Computed values

trigonal ClFeKO6 (P312, No. 149) / TM / max. atomic spin moment ms 1.623 Bohr magnetons
rhombohedral F6NiRh (R-3, No. 148), on the lattice of ZnRhF6 / HSE06 / max. atomic spin moment ms 1.813 Bohr magnetons
tetragonal CaO4Ru (I4_1/a, No. 88), -1% biaxial strain in the (001) plane / PBEsol+SOC / max. atomic spin moment ms 0.974 Bohr magnetons / largest magnitude of the atomic orbital moment μL 0.052 Bohr magnetons
triclinic Cl5CoFSn (P1, No. 1) / r²SCAN+rVV10 / max. atomic spin moment ms 2.604 Bohr magnetons